When the first reaction intermediate formed when HBr breaks the In-Sb bond of InCl$_2$(H$_2$O)-SbH$_2$ (a model cluster for InSb) in water (3 further explicit waters, etchant at 1 mol/L, its parts already together, a path on which the metal first binds the new group; at this point: with the bond whole and a new group other than water on the metal) is calculated with ωB97M-V/SMD//B3LYP-D4, the In-Sb Wiberg bond order (bond to the leaving group) is 0.97, the intrinsic atomic orbital charge on the central In is 0.77 e, the intrinsic atomic orbital charge on the leaving Sb is 0.16 e and the In-Br Wiberg bond order (new bond) is 0.72.